DFT results

monoclinic barium ruthenium oxide (BaRu2O8) (C2/m), (110) surface plane, film thickness 14.1 Å | GGA-PBEsol | work function 5.64 eV
WRh5 (Amm2), (010) surface, 6.8 Å film | GGA-PBEsol | work function 4.55 eV
monoclinic C2Hf8N3 (C2/m) | DFT-LDA | density of states within about 0.4 eV of the Fermi level 0.450 states/eV per atom
hexagonal Bi2Ge3O9 (P63/m), Mg substituting for Bi, 1/4 substitution | r2SCAN+rVV10 (remark: doubtful: the moment doesn't fit the electron count, so bands are partly filled on this k-mesh) | net spin moment of the cell 0.778 μB | largest spin moment on one atom 0.129 μB
TaRu3Al2 (P4/mmm), Zr substituting for Ta, 1 in 4 | HSE | substitution energy 0.33 eV
trigonal Mg3S4Se2Zn3 (P3m1) | HSE12 | theoretical widest gap near the Fermi level 3.440 eV | theoretical gap between filled and empty levels 3.440 eV
orthorhombic ordered GaP0.2Sb0.8 (100) surface (Imm2), film thickness 8.5 Å | sX-LDA | ionization energy 5.15 eV
tetragonal lithium iron chloride (LiFeCl4) (I-4), Cd substituting for Li, 1/5 substitution | GGA-PBEsol | net spin moment of the cell 24 μB | largest spin moment on one atom 3.658 μB
1T-HfTe2 (P-3m1), Ga substituting for Hf, 1 in 9 | rVV10 | substitution energy 2.43 eV
monoclinic In6PSb5 (100) surface (C2), film thickness 6.8 Å | GGA-PBEsol | theoretical smallest direct gap 0.210 eV
monoclinic rubidium sodium copper phosphide (RbNaCuP) (P21/m) | MACE-MPA-0 (machine-learned potential) | volume 27.0 Å³/atom
orthorhombic ordered GaAs0.375Sb0.625 (Amm2) | r²SCAN | lattice constant a 4.222 Å | lattice constant b 8.444 Å | lattice constant c 23.75 Å
cubic AsB4P3 (P-43m) | GFN1-xTB (tight binding) | bulk modulus 159 GPa
tetragonal RhPt2Ni2Al5 intermetallic (P4/mmm) | r2SCAN+rVV10 | volume 13.0 Å³/atom
BaPdO3 (C2/m), (010) surface, 11.3 Å film | r2SCAN+D3(BJ) | electron affinity 3.80 eV
CoAlGe (P4/nmm), (100) surface, 11.7 Å film | r²SCAN | theoretical band gap 0.00 eV